Calculated properties

According to HLE17, Ti2Cu3 (P4/nmm) (+3.6% biaxial strain in the (001) plane) has an electronic density of states near the Fermi level (within about 0.2 eV) of 0.616 states/eV per atom, a spin polarization around the Fermi energy of 9.42 % and a largest single-site spin moment (m_max) of 0.886 μ_B.
According to WC, FeTlAl (I4mm) (on the lattice of FeGeAl) has an electronic density of states near the Fermi level (within about 0.2 eV) of 0.590 states/eV per atom and an average band velocity magnitude at E_F of 1.718 10⁵ m/s.
According to r2SCAN, TaP (Cmcm) (-1% biaxial strain in the (001) plane) has an electronic density of states near the Fermi level (within about 0.2 eV) of 0.390 states/eV per atom, an average band velocity magnitude at E_F of 5.303 10⁵ m/s, a strain energy E_s of 3.293 meV/atom and an average in-plane stress (σ_xx + σ_yy)/2 (tensile > 0) of -3.496 GPa.
According to GFN1-xTB (tight binding), ordered Sn0.1Ge0.9 (I-4m2) has an electronic density of states near the Fermi level (within about 0.2 eV) of 0.033 states/eV per atom.
According to rev-vdW-DF2, SnTiZrSe6 (P3m1) has an electronic density of states near the Fermi level (within about 0.2 eV) of 0.171 states/eV per atom.
At the PBEsol level, vanadium(IV) oxide(R) shows an electronic density of states near the Fermi level (within about 0.2 eV) of 0.507 states/eV per atom, a spin polarization around the Fermi energy of 82.63 % and a largest single-site spin moment (m_max) of 1.016 μ_B.
At the r2SCAN level, ZrSi (Cmmm) (on the lattice of NbSi) shows an electronic density of states near the Fermi level (within about 0.2 eV) of 0.451 states/eV per atom and an average band velocity magnitude at E_F of 4.975 10⁵ m/s.
According to r2SCAN, Pt3Ge (I4/mcm) (at a pressure of 3 GPa) (remark: doubtful: the average over energy may be far from the value at the Fermi level itself, and can even change the other way) has an electronic density of states near the Fermi level (within about 0.2 eV) of 0.233 states/eV per atom.
At the HSE06 level, InZnPt2Mg2 (P-4m2) shows an electronic density of states near the Fermi level (within about 0.2 eV) of 0.329 states/eV per atom.
According to PBEsol, NiFeCaSi2 (I-4m2) ((001)-plane biaxial strain: -1%) (remark: doubtful: the average over energy may be far from the value at the Fermi level itself, and can even change the other way) has an electronic density of states near the Fermi level (within about 0.2 eV) of 0.458 states/eV per atom.
At the LDA level, PdScNS (P4/mmm) shows an electronic density of states near the Fermi level (within about 0.2 eV) of 0.250 states/eV per atom and an average band velocity magnitude at E_F of 8.635 10⁵ m/s.
At the r2SCAN level, Ga3CoSc3Ge2 (P-62m) (+1.5% axial strain in the [1-100] direction) shows an electronic density of states near the Fermi level (within about 0.2 eV) of 0.295 states/eV per atom, a strain energy E_s of 1.827 meV/atom and a uniaxial stress (tension positive) of 2.309 GPa.
At the AM05 level, Zr5C4O (Immm) shows an electronic density of states near the Fermi level (within about 0.2 eV) of 0.212 states/eV per atom.
At the PBEsol level, ZnRu5Hf4 (P4/mmm) shows an electronic density of states near the Fermi level (within about 0.2 eV) of 0.361 states/eV per atom, a Voigt–Reuss–Hill shear modulus of 101.6 GPa, a Hill-averaged Young's modulus of 262.9 GPa, an elastic modulus C11 of 373.3 GPa, an elastic modulus C12 of 136.5 GPa and an elastic modulus C13 of 125.6 GPa.
According to r²SCAN+D3(BJ)-ATM, V4Si2CN (P-3m1) has an electronic density of states near the Fermi level (within about 0.2 eV) of 0.669 states/eV per atom.
According to HSE06, ReMoTiS6 (P3m1) (at a pressure of 4 GPa) has an electronic density of states near the Fermi level (within about 0.2 eV) of 0.203 states/eV per atom, a spin polarization around the Fermi energy of 76.63 % and a largest single-site spin moment (m_max) of 0.626 μ_B.
According to r²SCAN-L, RuSc4 (I4/m) has an electronic density of states near the Fermi level (within about 0.2 eV) of 1.102 states/eV per atom.
According to r2SCAN, Ag3Ti5 (P4/mmm) has an electronic density of states near the Fermi level (within about 0.2 eV) of 0.634 states/eV per atom, a spin polarization around the Fermi energy of 1.64 %, a Voigt–Reuss–Hill shear modulus of 49.25 GPa, a Hill-averaged Young's modulus of 129.7 GPa, an elastic modulus C11 of 206.2 GPa and an elastic modulus C12 of 38.70 GPa.
According to vdW-DF, Au5AgSb (P4/mmm) has an electronic density of states near the Fermi level (within about 0.2 eV) of 0.410 states/eV per atom.
At the WC level, AlMnCr (I4mm) shows an electronic density of states near the Fermi level (within about 0.2 eV) of 0.512 states/eV per atom and an average band velocity magnitude at E_F of 3.246 10⁵ m/s.
According to vdW-DF2, Ni7Ta (P-6m2) (remark: doubtful: the average over energy may be far from the value at the Fermi level itself, and can even change the other way) has an electronic density of states near the Fermi level (within about 0.2 eV) of 1.315 states/eV per atom.
At the LDA+U level, GaTi4C2S (P-6m2) shows an electronic density of states near the Fermi level (within about 0.2 eV) of 0.291 states/eV per atom.
At the TPSS level, CuCo5 (P2/m) ((010)-plane biaxial strain: -3%) shows an electronic density of states near the Fermi level (within about 0.2 eV) of 0.951 states/eV per atom, a spin polarization around the Fermi energy of -67.14 % and a largest single-site spin moment (m_max) of 1.593 μ_B.
According to r²SCAN+SOC, Cu3Au5 (I4mm) (at a pressure of 4 GPa) has an electronic density of states near the Fermi level (within about 0.2 eV) of 0.268 states/eV per atom.
According to r²SCAN+rVV10, SnZrHfTe6 (P3m1) has an electronic density of states near the Fermi level (within about 0.2 eV) of 0.214 states/eV per atom.
At the PBEsol+D3(BJ)+SOC level, tin monocarbide (R-3m) (at the lattice parameters of GeC) shows an electronic density of states near the Fermi level (within about 0.2 eV) of 0.132 states/eV per atom.
At the SOGGA level, La2Ni3ZnSb4 (P-4m2) shows an electronic density of states near the Fermi level (within about 0.2 eV) of 0.390 states/eV per atom.
According to PBEsol, Al3CoMn2 (P4/mmm) ((001) in-plane biaxial strain of +3%, no out-of-plane cell relaxation) has an electronic density of states near the Fermi level (within about 0.2 eV) of 0.504 states/eV per atom, a spin polarization around the Fermi energy of -30.39 %, a largest single-site spin moment (m_max) of 2.340 μ_B, a magnetocrystalline anisotropy energy (positive for an easy axis) of 0.119 meV/atom, a magnetocrystalline anisotropy energy density (positive for an easy axis) of 1.474 MJ/m³ and an element-resolved orbital moment for the most magnetic element of 0.031 μ_B.
According to LDA, AgInSn (C2/m) has an electronic density of states near the Fermi level (within about 0.2 eV) of 0.462 states/eV per atom.
At the PBEsol+SOC level, Pt2Ge3 (P-3m1) shows an electronic density of states near the Fermi level (within about 0.2 eV) of 0.469 states/eV per atom.
At the LDA+SOC level, Al3RhCu2 (P4/mmm) shows an electronic density of states near the Fermi level (within about 0.2 eV) of 0.359 states/eV per atom.
According to r²SCAN+D3(BJ), TiTeSe2 (Pm) (+2.4% axial strain in the [100] direction) (remark: doubtful: the average over energy may be far from the value at the Fermi level itself, and can even change the other way) has an electronic density of states near the Fermi level (within about 0.2 eV) of 0.174 states/eV per atom.